1. clean Mo(110) surface, surface Mo atom (bonded to H and 10 Mo, and to C of the adsorbate; level with the adsorbate-free surface's top heavy atom) beside reacted thiophene (rearranged), coverage 0.89 per nm²: r2SCAN+rVV10 (remark: other products may be lower) d_Mo-H 2.02 Å, shortest Mo–Mo bond 2.64 Å, max. Mo-Mo bond distance 3.18 Å, Mo–C bond length to the adsorbate 2.21 Å